formula	space group	functional	result
triclinic NaBi3O2(AsO4)2	P1, #1	DFT (r2SCAN)	formation energy -1.49 eV/atom
orthorhombic NaSF5	Pnma, #62	DFT (r2SCAN)	formation energy -2.06 eV/atom
orthorhombic Ac3GeSe2	Immm, #71	r²SCAN+rVV10	permittivity at 633 nm (ε1) 4.2; permittivity at 633 nm (ε2) 5.6
monoclinic Cd2TcBr8	C2/m, #12	r²SCAN+rVV10	net magnetic moment 0.00 μB/atom